VNiB [#63] / r2SCAN / shortest B–B distance 1.74 Å / nearest-neighbour bond length d(Ni–B) 2.11 Å / nearest-neighbour bond length d(V–B) 2.24 Å